Cs2B3C13 (space group P6/mmm), (0001) surface by r²SCAN -> surface energy σ 0.33 J/m2
4H-InN, (11-20) surface by r2SCAN+rVV10 -> surface energy σ 1.72 J/m2